{"compound": "the gas-phase dissociative electron attachment e⁻ + BCl2(OMe) → BCl2 + OCH3⁻", "method": "r2SCAN-D4//ωB97X-D3(BJ)", "remark": "not checked against measurements", "thermochemical threshold at 0 K [eV]": 4.05}
{"compound": "the gas-phase dissociative ionization e⁻ + AcOnBu → CH3C(O)OCH2⁺ + nPr + 2 e⁻", "system": "parent molecule: butyl acetate", "method": "ωB97M-V//ωB97X-D3(BJ)", "thermochemical threshold at 0 K [eV]": 10.89}
{"compound": "gas-phase electron-impact dissociative ionization C2F5CN + e⁻ → CF3⁺ + CF2CN + 2e⁻", "system": "parent molecule: pentafluoropropionitrile", "method": "PBE0-D3(BJ)//ωB97X-D3(BJ)", "thermochemical threshold at 0 K [eV]": 12.47}
{"compound": "the gas-phase ion-pair formation e⁻ + Ru(CO)2(N2) → Ru(CO)(N2)⁻ + CO⁺ + e⁻", "method": "CCSD(T)//ωB97X-D3(BJ)", "remark": "not checked against measurements", "thermochemical threshold at 0 K [eV]": 14.41}